{"compound": "TiN (100), bare", "system": "MoCl5 adsorbed on a full inhibitor layer of benzaldehyde (bound by benzaldehyde → benzaldehyde*; 2.2 per nm²), less one molecule per cell,, lateral cell area: 1.78 nm²", "method": "transition-state theory on r2SCAN+rVV10", "remark": "not checked against measurements; the inhibitors move aside, over an unknown barrier; with estimated vibrations", "Arrhenius activation energy of molecular desorption at 400 °C [eV]": 5.60, "log10 of the prefactor of molecular desorption in s⁻¹ at 400 °C": 19.3, "base-10 logarithm of the rate constant for desorption of the intact molecule in s⁻¹ at 250 °C": -34.7, "base-10 logarithm of the rate constant for desorption of the intact molecule in s⁻¹ at 400 °C": -22.7, "base-10 logarithm of the rate constant for desorption of the intact molecule in s⁻¹ at 550 °C": -15.1}
{"compound": "bare W(110) surface", "system": "tris(cyclopentadienyl)lanthanum adsorbed on a full inhibitor layer of aniline (bound by aniline → C6H6N* + ½ H2; 2.7 per nm²), lateral cell area: 1.48 nm²", "method": "transition-state theory on r2SCAN+rVV10", "remark": "not checked against measurements; with estimated vibrations", "Arrhenius activation energy of molecular desorption at 250 °C [eV]": 1.39, "log10 of the prefactor of molecular desorption in s⁻¹ at 250 °C": 19.6, "base-10 logarithm of the rate constant for desorption of the intact molecule in s⁻¹ at 150 °C": 3.0, "base-10 logarithm of the rate constant for desorption of the intact molecule in s⁻¹ at 250 °C": 6.2, "base-10 logarithm of the rate constant for desorption of the intact molecule in s⁻¹ at 350 °C": 8.3}
{"compound": "amorphous HfO₂ surface bearing 6.7 OH groups per nm²", "system": "GaCl3 adsorbed on a full inhibitor layer of aniline (bound by aniline + OH* → C6H6N* + H2O; 4.2 per nm²), less one molecule per cell,, lateral cell area: 1.19 nm²", "method": "transition-state theory on r2SCAN+rVV10", "remark": "not checked against measurements; one patch of a glass that a learned potential made; with estimated vibrations", "Arrhenius activation energy of molecular desorption at 250 °C [eV]": 1.19, "log10 of the prefactor of molecular desorption in s⁻¹ at 250 °C": 17.9, "base-10 logarithm of the rate constant for desorption of the intact molecule in s⁻¹ at 150 °C": 3.7, "base-10 logarithm of the rate constant for desorption of the intact molecule in s⁻¹ at 250 °C": 6.4, "base-10 logarithm of the rate constant for desorption of the intact molecule in s⁻¹ at 350 °C": 8.2}
{"compound": "Mo(110) with a (2×1) array of threefold-coordinated O adatoms at a coverage of 0.5 ML", "system": "(cyclopentadienyl)tris(dimethylamido)hafnium adsorbed, lateral cell area: 1.12 nm²", "method": "transition-state theory on rev-vdW-DF2//r2SCAN+rVV10", "remark": "not checked against measurements; crowded by its periodic images", "Arrhenius activation energy of molecular desorption at 250 °C [eV]": 1.29, "base-10 logarithm of the rate constant for desorption of the intact molecule in s⁻¹ at 150 °C": 7.6, "base-10 logarithm of the rate constant for desorption of the intact molecule in s⁻¹ at 250 °C": 10.5, "base-10 logarithm of the rate constant for desorption of the intact molecule in s⁻¹ at 350 °C": 12.5}
{"compound": "native oxide of molybdenum, modeled as amorphous MoO₃ with 4.1 OH per nm²", "system": "MoO2Cl2 adsorbed on a full inhibitor layer of acetic acid (bound by AcOH + OH* → C2H3O2* + H2O; 4.1 per nm²), lateral cell area: 1.46 nm²", "method": "transition-state theory on HSE06-D3(BJ)//r2SCAN+rVV10", "remark": "not checked against measurements; a structure isn't fully relaxed; one patch of a glass that a learned potential made; the reference layer relaxed to a lower form; with estimated vibrations", "Arrhenius activation energy of molecular desorption at 400 °C [eV]": 0.73, "base-10 logarithm of the rate constant for desorption of the intact molecule in s⁻¹ at 250 °C": 11.1, "base-10 logarithm of the rate constant for desorption of the intact molecule in s⁻¹ at 400 °C": 12.7}
{"compound": "amorphous WO₃ surface bearing 4.1 OH groups per square nanometer, a model of the native oxide on W metal", "system": "tetrakis(dimethylamido)hafnium adsorbed on a full inhibitor layer of butylphosphonic acid (bound by BuPO3H2 + OH* → PC4H10O3* + H2O; 1.4 per nm²), less one molecule per cell,, lateral cell area: 1.46 nm²", "method": "transition-state theory on rev-vdW-DF2//r2SCAN+rVV10", "remark": "not checked against measurements; one patch of a glass that a learned potential made; with estimated vibrations", "Arrhenius activation energy of molecular desorption at 250 °C [eV]": 1.02, "base-10 logarithm of the rate constant for desorption of the intact molecule in s⁻¹ at 150 °C": 10.5, "base-10 logarithm of the rate constant for desorption of the intact molecule in s⁻¹ at 250 °C": 12.8}
{"compound": "bare Ru(0001)", "system": "tricarbonyl(trimethylenemethane)ruthenium adsorbed on a full inhibitor layer of diethyl disulfide (bound by Et2S2 → 2 C2H5S*; 2.5 per nm²), less one molecule per cell,, 1.57 nm² cell", "method": "transition-state theory on rev-vdW-DF2//r2SCAN+rVV10", "remark": "not checked against measurements; with estimated vibrations", "Arrhenius activation energy of molecular desorption at 250 °C [eV]": 1.29, "base-10 logarithm of the rate constant for desorption of the intact molecule in s⁻¹ at 150 °C": 2.8, "base-10 logarithm of the rate constant for desorption of the intact molecule in s⁻¹ at 250 °C": 5.8, "base-10 logarithm of the rate constant for desorption of the intact molecule in s⁻¹ at 350 °C": 7.7}
{"compound": "bare W-terminated WC(0001)", "system": "tricarbonyl(trimethylenemethane)ruthenium adsorbed on a full inhibitor layer of (dimethylamino)trimethylsilane (bound by SiMe3(NMe2) → SiC4H12N* + CH3*; 1.1 per nm²), lateral cell area: 0.88 nm²", "method": "transition-state theory on rev-vdW-DF2//r2SCAN+rVV10", "remark": "not checked against measurements; with estimated vibrations", "Arrhenius activation energy of molecular desorption at 250 °C [eV]": 3.53, "base-10 logarithm of the rate constant for desorption of the intact molecule in s⁻¹ at 150 °C": -21.9, "base-10 logarithm of the rate constant for desorption of the intact molecule in s⁻¹ at 250 °C": -13.8, "base-10 logarithm of the rate constant for desorption of the intact molecule in s⁻¹ at 350 °C": -8.4}
{"compound": "wurtzite CoO(0001) with 5.7 bridging OH per nm² (a model of cobalt's native oxide)", "system": "H2O adsorbed on a full inhibitor layer of butylphosphonic acid (bound by BuPO3H2 → PC4H10O3* + H*; 2.8 per nm²), 1.40 nm² cell", "method": "transition-state theory on rev-vdW-DF2//r2SCAN+rVV10", "remark": "r2SCAN+rVV10 missed its lab check on layers' densities and losses; includes a rearrangement of the surface; this method nearly closes the oxide's gap", "Arrhenius activation energy of molecular desorption at 250 °C [eV]": 0.41, "base-10 logarithm of the rate constant for desorption of the intact molecule in s⁻¹ at 150 °C": 11.7, "base-10 logarithm of the rate constant for desorption of the intact molecule in s⁻¹ at 250 °C": 12.6}
{"compound": "OH-terminated disordered RuO₂ layer on Ru(0001) at 3.8 OH/nm², modelling native ruthenium oxide", "system": "HfCl4 adsorbed on a full inhibitor layer of pyridine (bound by pyridine → pyridine*; 1.9 per nm²), lateral cell area: 1.57 nm²", "method": "transition-state theory on rev-vdW-DF2//r2SCAN+rVV10", "remark": "not checked against measurements; its electronic state is in doubt; one patch of a glass that a learned potential made; the reference layer relaxed to a lower form; with estimated vibrations", "Arrhenius activation energy of molecular desorption at 250 °C [eV]": 2.41, "base-10 logarithm of the rate constant for desorption of the intact molecule in s⁻¹ at 150 °C": -10.0, "base-10 logarithm of the rate constant for desorption of the intact molecule in s⁻¹ at 250 °C": -4.5, "base-10 logarithm of the rate constant for desorption of the intact molecule in s⁻¹ at 350 °C": -0.8}
{"compound": "amorphous SiO₂ surface bearing 4.1 OH groups per nm²", "system": "Si(NCO)4 adsorbed on a full inhibitor layer of (dimethylamino)trimethylsilane (bound by SiMe3(NMe2) + H* → SiC3H9* + C2H7N; 2.8 per nm²), lateral cell area: 1.45 nm²", "method": "transition-state theory on ωB97M-V//r2SCAN+rVV10", "remark": "not checked against measurements; one patch of a glass that a learned potential made; the slab has a lower form; with estimated vibrations", "Arrhenius activation energy of molecular desorption at 250 °C [eV]": 0.76, "base-10 logarithm of the rate constant for desorption of the intact molecule in s⁻¹ at 150 °C": 8.7, "base-10 logarithm of the rate constant for desorption of the intact molecule in s⁻¹ at 250 °C": 10.5, "base-10 logarithm of the rate constant for desorption of the intact molecule in s⁻¹ at 350 °C": 11.6}
{"compound": "OH/NH-covered β-Si₃N₄(0001), with 6.0 OH nm⁻² and 6.0 NH nm⁻²", "system": "bis(ethylbenzene)molybdenum adsorbed, lateral cell area: 1.50 nm²", "method": "transition-state theory on rev-vdW-DF2//r2SCAN+rVV10", "remark": "not checked against measurements; the slab has a lower form", "Arrhenius activation energy of molecular desorption at 250 °C [eV]": 0.67, "base-10 logarithm of the rate constant for desorption of the intact molecule in s⁻¹ at 150 °C": 10.2, "base-10 logarithm of the rate constant for desorption of the intact molecule in s⁻¹ at 250 °C": 11.7, "base-10 logarithm of the rate constant for desorption of the intact molecule in s⁻¹ at 350 °C": 12.7}